Cu₂ZnGeS₄ [P4̄2m, #111]
functional: PET-OMAD-S (machine-learned potential)
formation enthalpy: -0.49 eV per atom

Cd₂OSe [I4̄2d, #122]
functional: N12
formation enthalpy: -0.70 eV per atom

CsTlRuF₆ [F4̄3m, #216]
functional: r2SCAN
formation enthalpy: -2.31 eV per atom

Rb₂SrCdSb₂ [P4̄m2, #115]
functional: HSE06
formation enthalpy: -0.69 eV per atom